Computed values

Task: estimate the DFT (PBEsol) result for BaSrPdAg intermetallic [Amm2] ((001) biaxial strain, ε∥ = +2%, ε⊥ = 0).
Answer: average DOS within approximately ±0.2 eV of the Fermi level 0.539 states/eV per atom, Fermi velocity averaged over the Fermi surface 4.737 10⁵ m/s, energy difference ΔE with respect to the unstrained lattice 5.449 meV per atom and average in-plane normal stress (+ tensile, − compressive) 1.395 GPa

Q: What does DFT (r2SCAN) give for Sc6Au4AlIn [I4/mmm]?
A: The E_form is -0.8 eV per atom.

Q: What does GAM give for Hf2Ir intermetallic [I4/mcm]?
A: The calculated band gap is 0.0 eV.

Q: What does DFT (PBEsol) give for MoRhCu2 intermetallic [P4/mmm]?
A: The softest optical mode frequency at q = 0 (negative if unstable) is 131.7 1/cm.

Q: What does DFT (PBEsol) give for LaCuOS [P4/nmm] (remark: without LO-TO splitting)?
A: The maximum zone-center phonon frequency (no LO-TO splitting) is 464 1/cm.

Task: estimate the r2SCAN+rVV10 result for Mn3ZnS2Te2 [Pm] (+1.2% [001]/[010] shear strain).
Answer: calculated band gap 1.5 eV

Task: estimate the r2SCAN+D4 result for the zinc silver indium telluride Zn2AgInTe4 [I-42m].
Answer: calculated lowest direct bandgap 1.079 eV

Q: What does MACE-MPA-0 (machine-learned potential) give for the sodium scandium bismuth sulfide Na2ScBiS4 [P2/m]?
A: The E_form is -1.2 eV per atom.

Task: estimate the PBEsol+DMFT result for the copper cadmium zinc telluride Cu3CdZn2Te6 [P3m1].
Answer: largest long-lived d-shell local moment in the paramagnetic state 0.006 μ_B, highest instantaneous on-site magnetic moment of the d electrons 0.261 μ_B and quasiparticle mass renormalization 1.001

Q: What does PBEsol+DMFT give for CsVTe2 [C2/c]?
A: The largest long-lived d-shell local moment in the paramagnetic state is 1.755 μ_B and the highest instantaneous on-site magnetic moment of the d electrons is 2.431 μ_B.

Q: What does DFT (r2SCAN) give for Hg3SeTe2 [I-4m2] (-2.25% uniaxial strain along [100]) (remark: without LO-TO splitting)?
A: The maximum zone-center phonon frequency (no LO-TO splitting) is 150 1/cm.

Task: estimate the DFT (PBEsol) result for Na4Be4AsP3 [Imm2].
Answer: V/N 17 Å³/atom

Q: What does DFT (r2SCAN) give for CdB2C2 [Pnnm]?
A: The V/N is 11 Å³/atom.

Q: What does r2SCAN+D4 give for the cesium silver thallium chloride CsAg2TlCl4 [P2/m]?
A: The softest optical mode frequency at q = 0 (negative if unstable) is 22.74 1/cm, the average ε∞ is 3.853 and the long-wavelength index of refraction (isotropic average) is 1.963.

Task: estimate the hybrid DFT (HSE06) result for ZrZnCu4 intermetallic [F-43m].
Answer: bulk modulus B 129 GPa

Q: What does DFT (r2SCAN) give for AlInAsBi [Pmm2]?
A: The V/N is 30 Å³/atom.

Q: What does PBEsol+D3(BJ) give for In5PAs4 [I-4m2]?
A: The V/N is 27 Å³/atom.

Task: estimate the DFT (PBEsol) result for the titanium hafnium carbide TiHfC2 [R-3m] (constrained to the TiVC2 lattice).
Answer: average DOS within approximately ±0.2 eV of the Fermi level 0.133 states/eV per atom, direction-averaged Drude plasma frequency 3.814 eV, basal-plane Drude plasma energy ħω_p 3.746 eV, c-axis Drude plasma frequency 3.946 eV, (ρλ)_avg over directions 23.18 10⁻¹⁶ Ω m² and bulk resistivity × MFP, basal plane 24.50 10⁻¹⁶ Ω m²

Q: What does SevenNet-l3i5 (machine-learned potential) give for Mg2Zn2SnSiO8 [C2/m]?
A: The V/N is 11 Å³/atom.

Q: What does MACE-MPA-0 (machine-learned potential) give for the scandium aluminum nitride Sc3AlN [Cmmm]?
A: The V/N is 17 Å³/atom.

Q: What does DFT (r2SCAN) give for SrZnPdGe2 [I-4m2]?
A: The (ρλ)_c is 12.60 10⁻¹⁶ Ω m².

Q: What does DFT-LDA give for the tantalum niobium carbide Ta5NbC6 [P-62m]?
A: The average DOS within approximately ±0.4 eV of the Fermi level is 0.584 states/eV per atom.

Q: What does DFT (r2SCAN) give for the potassium aluminum phosphide K3AlP2 [Ibam] ((001) in-plane biaxial strain of +0.8%) (remark: doubtful)?
A: The static k value is 10.

Q: What does DFT (PBEsol) give for the hafnium zirconium oxide HfZrO4 [P2_1/c]?
A: The V/N is 13 Å³/atom.